- Mo2WSn6 (space group C222, #21): DFT (LDA) polycrystalline shear wave velocity 2.772 km s⁻¹, ΘD (elastic) 345.8 K